- Co6GaSn (P4/mmm, tetragonal): r²SCAN volume 12.2 Å³ per atom